Task: estimate the RPBE on r2SCAN geometries result for vacancy-assisted Os migration in zirconium nitride (ZrN) (Fm-3m, #225) (on the N sublattice, in a pair with one N vacancy) (remark: not checked against measurements).
Answer: solute-vacancy binding energy (positive if they attract) 0.04 eV

Q: What does PBEsol on r2SCAN geometries give for vacancy-assisted Ca migration in tantalum nitride (TaN) (P-6m2, #187) (on the Ta sublattice, in a pair with one Ta vacancy) (remark: not checked against measurements; a structure wasn't relaxed in its final electronic state)?
A: The solute-vacancy binding energy (positive if they attract) is 0.85 eV.

Task: estimate the r²SCAN result for Na migration by the vacancy mechanism in ScAl (Pm-3m) (on Al's site, paired with a vacancy of Al) (remark: not checked against measurements).
Answer: solute-vacancy binding energy (positive if they attract) -0.04 eV

Q: What does RPBE on r2SCAN geometries give for vacancy-assisted Al migration in titanium disilicide (TiSi2) (Cmcm, #63) (substituting for Si, with an Si vacancy partner, cell setting a < c < b) (remark: not checked against measurements)?
A: The solute-vacancy binding energy (positive if they attract) is -0.06 eV.

Q: What does r²SCAN give for vacancy-assisted vanadium migration in nickel monoaluminide (NiAl) (Pm-3m, #221) (on the Ni sublattice, in a pair with one Ni vacancy) (remark: not checked against measurements)?
A: The solute-vacancy binding energy (positive if they attract) is 0.12 eV.

Q: What does RPBE on r2SCAN geometries give for vacancy-assisted Ta migration in molybdenum monocarbide (MoC) (P-6m2, #187) (on the Mo sublattice, in a pair with one Mo vacancy) (remark: not checked against measurements)?
A: The solute-vacancy binding energy (positive if they attract) is 0.22 eV.

Task: estimate the r²SCAN result for vacancy-assisted Ir migration in rhodium aluminide (RhAl) (Pm-3m, #221) (starting from an Ir_Al–V_Al pair, whose minimum-energy arrangement puts Ir on the Rh sublattice) (remark: not checked against measurements; the host rearranges differently round the pair and the lone vacancy).
Answer: solute-vacancy binding energy (positive if they attract) 0.32 eV

Q: What does optB86b-vdW on r2SCAN geometries give for vacancy-assisted Fe migration in zirconium diboride (ZrB2) (P6/mmm, #191) (on the Zr sublattice, in a pair with one Zr vacancy) (remark: not checked against measurements; may not be converged with the cell's size)?
A: The solute-vacancy binding energy (positive if they attract) is 0.04 eV.

Task: estimate the PBEsol on r2SCAN geometries result for vacancy-assisted Be migration in niobium carbide (NbC) (Fm-3m, #225) (on the C sublattice, in a pair with one C vacancy) (remark: not checked against measurements; the ideal crystal is unstable in this method).
Answer: solute-vacancy binding energy (positive if they attract) -0.15 eV

Task: estimate the optB86b-vdW on r2SCAN geometries result for vacancy-assisted Cd migration in Ni2Al3 (P-3m1, #164) (starting from an Cd_Ni–V_Ni pair, whose minimum-energy arrangement puts Cd on the Al sublattice) (remark: not checked against measurements; the host rearranges differently round the pair and the lone vacancy).
Answer: solute-vacancy binding energy (positive if they attract) 0.31 eV

Task: estimate the PBEsol on r2SCAN geometries result for vacancy-assisted Ge migration in zirconium carbide (ZrC) (Fm-3m, #225) (on the Zr sublattice, in a pair with one Zr vacancy) (remark: not checked against measurements).
Answer: solute-vacancy binding energy (positive if they attract) 3.37 eV

Task: estimate the optB86b-vdW on r2SCAN geometries result for Ga migration by the vacancy mechanism in IrSi (Pnma) (on Si's site, paired with a vacancy of Si, axes b < a < c) (remark: not checked against measurements).
Answer: solute-vacancy binding energy (positive if they attract) 0.13 eV

Q: What does optB86b-vdW on r2SCAN geometries give for vacancy-assisted vanadium migration in ruthenium aluminide (RuAl) (Pm-3m, #221) (initial configuration V on Ru site plus V(Ru), ground-state pair has V shifted to the Al site) (remark: not checked against measurements; the host rearranges differently round the pair and the lone vacancy)?
A: The solute-vacancy binding energy (positive if they attract) is 0.52 eV.

Q: What does optB86b-vdW on r2SCAN geometries give for vacancy-assisted Mg migration in niobium trialuminide (NbAl3) (I4/mmm, #139) (on the Al sublattice, in a pair with one Al vacancy) (remark: not checked against measurements)?
A: The solute-vacancy binding energy (positive if they attract) is -0.06 eV.

Task: estimate the r²SCAN result for vacancy-assisted Bi migration in IrAl (Pm-3m, #221) (on the Al sublattice, in a pair with one Al vacancy) (remark: not checked against measurements; the ideal crystal is unstable in this method).
Answer: solute-vacancy binding energy (positive if they attract) 0.86 eV

Q: What does RPBE on r2SCAN geometries give for vacancy-assisted Nb migration in ruthenium monosilicide (RuSi) (Pm-3m, #221) (on the Ru sublattice, in a pair with one Ru vacancy) (remark: not checked against measurements; may not be converged with the cell's size)?
A: The solute-vacancy binding energy (positive if they attract) is -0.06 eV.

Task: estimate the PBEsol on r2SCAN geometries result for vacancy-assisted Re migration in Ti2AlN (P63/mmc, #194) (on the Al sublattice, in a pair with one Al vacancy) (remark: not checked against measurements).
Answer: solute-vacancy binding energy (positive if they attract) 0.02 eV

Q: What does optB86b-vdW on r2SCAN geometries give for vacancy-assisted vanadium migration in ditantalum nitride (Ta2N) (P-31m, #162) (on the Ta sublattice, in a pair with one Ta vacancy) (remark: not checked against measurements)?
A: The solute-vacancy binding energy (positive if they attract) is 0.17 eV.

Q: What does RPBE on r2SCAN geometries give for vacancy-assisted Co migration in Ru2Al3 (I4/mmm, #139) (on the Ru sublattice, in a pair with one Ru vacancy) (remark: not checked against measurements)?
A: The solute-vacancy binding energy (positive if they attract) is 0.09 eV.

Task: estimate the RPBE on r2SCAN geometries result for Li migration by the vacancy mechanism in MoN (Pnma) (on Mo's site, paired with a vacancy of Mo, axes b < c < a) (remark: not checked against measurements; the perfect host can distort, which makes this less sure; a structure wasn't relaxed in its final electronic state).
Answer: solute-vacancy binding energy (positive if they attract) 0.00 eV

Task: estimate the optB86b-vdW on r2SCAN geometries result for vacancy-assisted Au migration in tungsten carbide (WC) (P-6m2, #187) (on the C sublattice, in a pair with one C vacancy) (remark: not checked against measurements; the host rearranges differently round the pair and the lone vacancy).
Answer: solute-vacancy binding energy (positive if they attract) 0.87 eV

Q: What does r²SCAN give for K migration by the vacancy mechanism in NiSi (Pnma) (on Si's site, paired with a vacancy of Si, axes b < a < c) (remark: not checked against measurements; the host rearranges differently round the pair and the lone vacancy)?
A: The solute-vacancy binding energy (positive if they attract) is 0.92 eV.

Q: What does r²SCAN give for vacancy-assisted Bi migration in titanium nitride (TiN) (Fm-3m, #225) (on the N sublattice, in a pair with one N vacancy) (remark: not checked against measurements)?
A: The solute-vacancy binding energy (positive if they attract) is 0.32 eV.

Q: What does optB86b-vdW on r2SCAN geometries give for vacancy-assisted Nb migration in dimolybdenum carbide (Mo2C) (Pbcn, #60) (substituting for Mo, with an Mo vacancy partner, cell setting a < c < b) (remark: not checked against measurements)?
A: The solute-vacancy binding energy (positive if they attract) is 0.02 eV.

Q: What does PBEsol on r2SCAN geometries give for Rh migration by the vacancy mechanism in TaSi2 (P6222) (on Ta's site, paired with a vacancy of Ta) (remark: not checked against measurements)?
A: The solute-vacancy binding energy (positive if they attract) is 0.25 eV.

Task: estimate the PBEsol on r2SCAN geometries result for Zn migration by the vacancy mechanism in HfB2 (P6/mmm) (on Hf's site, paired with a vacancy of Hf) (remark: not checked against measurements; may not be converged with the cell's size).
Answer: solute-vacancy binding energy (positive if they attract) -0.23 eV

Q: What does optB86b-vdW on r2SCAN geometries give for vacancy-assisted Pd migration in ditungsten carbide (W2C) (P-31m, #162) (on the W sublattice, in a pair with one W vacancy) (remark: not checked against measurements)?
A: The solute-vacancy binding energy (positive if they attract) is 0.27 eV.

Task: estimate the RPBE on r2SCAN geometries result for vacancy-assisted Rh migration in RuTi (Pm-3m, #221) (starting from an Rh_Ti–V_Ti pair, whose minimum-energy arrangement puts Rh on the Ru sublattice) (remark: not checked against measurements; the host rearranges differently round the pair and the lone vacancy).
Answer: solute-vacancy binding energy (positive if they attract) 0.01 eV

Task: estimate the r²SCAN result for vacancy-assisted Ge migration in niobium nitride (NbN) (P-6m2, #187) (on the Nb sublattice, in a pair with one Nb vacancy) (remark: not checked against measurements).
Answer: solute-vacancy binding energy (positive if they attract) 0.35 eV

Q: What does r²SCAN give for Bi migration by the vacancy mechanism in Mo3Al (Pm-3n) (on Mo's site, paired with a vacancy of Mo) (remark: not checked against measurements)?
A: The solute-vacancy binding energy (positive if they attract) is 2.34 eV.

Q: What does optB86b-vdW on r2SCAN geometries give for vacancy-assisted In migration in niobium diboride (NbB2) (P6/mmm, #191) (on the Nb sublattice, in a pair with one Nb vacancy) (remark: not checked against measurements)?
A: The solute-vacancy binding energy (positive if they attract) is 0.19 eV.

Q: What does PBEsol on r2SCAN geometries give for Ir migration by the vacancy mechanism in TiC (Fm-3m) (on C's site, paired with a vacancy of C) (remark: not checked against measurements)?
A: The solute-vacancy binding energy (positive if they attract) is 0.53 eV.